Calculated properties

| Formula | Space group | Case | Theory | Remark | Result |
|---|---|---|---|---|---|
| amorphous La2O3 on amorphous HfO2 | - | O atom (bonded to 3 La at 2.26 to 2.37 Å; 3.8 Å from the defect's centre; 6.2 Å into the amorphous La2O3 from the interface) at an O vacancy (charge +1; spin moment 1 μB; 3.5 Å into the amorphous La2O3 from the interface) in a stack | r²SCAN ΔSCF on HSE06 geometries | atoms' shifts narrowly missed their lab check; one small model of the interface; the mean of any spin-split line | oxygen 1s binding energy minus its average over the interior of the amorphous La2O3 lacking the defect -0.16 eV |
| bare Cu(111) surface | - | N atom (bonded to 2 C and Ge; N-C 1.47 to 1.48 Å, N-Ge 1.89 Å) of intact adsorbed Ge(NMe2)4, surface coverage 1.14 nm⁻² | r²SCAN ΔSCF on r²SCAN+rVV10 geometries | not checked against measurements; the hole is probably overscreened in this small cell | core-level N 1s binding-energy shift (relative to N bonded to 2 C and Ge in gaseous Ge(NMe2)4, after adding the adsorbate-free surface's work function) 0.53 eV; final-state (screening) part of the N 1s shift (relative to N bonded to 2 C and Ge in gaseous Ge(NMe2)4, after adding the adsorbate-free surface's work function) -2.09 eV |
| zinc-blende GaP | F-43m | Rh on Ga's site, in its lowest form at each charge | HSE | the spin is unsure; not checked against measurements | CTL (+1/0) referenced to the valence band edge, cell volume changed hydrostatically by -1.5% 0.485 eV; CTL (+1/0) referenced to the valence band edge, cell volume changed hydrostatically by +1.5% 0.527 eV; ε(+1/0) − E_VBM at -2% (001) biaxial strain, lowest-energy orientation 0.354 eV; ε(+1/0) − E_VBM at +2% (001) biaxial strain, lowest-energy orientation 0.317 eV; ε(+1/0) − E_VBM for the lowest-energy orientation under [110] uniaxial stress at -1% strain 0.422 eV; ε(+1/0) − E_VBM for the lowest-energy orientation under [110] uniaxial stress at +1% strain 0.422 eV |
| wurtzite aluminium nitride | #186 | Hf_Al-V_N associate, charge 0, spin 1, about Cs symmetry, nucleus: Hf with 4 N at 2.07 to 2.90 Å, part of the defect and with the most spin | DD-PBE0 on HSE06 geometries | hardly checked against measurements for such a metal; the orbital term is left out, and may be large; the isotropic part lacks core polarization | ¹⁷⁷Hf isotropic hyperfine parameter a_iso 20.8 MHz; axial part (A∥ − A_iso)/2 of the ¹⁷⁷Hf hyperfine tensor 7.46 MHz |